Simulation summary

Compound	Symmetry	Theory	Result
Cs2BiOF5	I4mm	GGA-PBEsol	c33 15.60 GPa; c44 4.44 GPa; ν_VRH 0.324; polycrystalline P-wave velocity 1.911 km s⁻¹; vt (polycrystal) 0.976 km s⁻¹; Debye temperature ΘD from the average sound velocity 115.2 K
Si3GeSn2	No. 119	GGA-PBEsol	c33 109.1 GPa; c44 52.27 GPa; ν_VRH 0.237; calculated Vickers hardness (empirical relation) 6.446 GPa; polycrystalline P-wave velocity 5.322 km s⁻¹; vt (polycrystal) 3.123 km s⁻¹
La2AuCuGe2	No. 156	GGA-PBEsol	c33 84.47 GPa; c44 48.95 GPa; ν_VRH 0.284; polycrystalline P-wave velocity 4.072 km s⁻¹; vt (polycrystal) 2.235 km s⁻¹; Debye temperature ΘD from the average sound velocity 264.2 K
Ca2InIO6	No. 146	GGA-PBEsol	c33 92.86 GPa; c44 29.74 GPa; ν_VRH 0.329; polycrystalline P-wave velocity 5.068 km s⁻¹; vt (polycrystal) 2.561 km s⁻¹; Debye temperature ΘD from the average sound velocity 345.1 K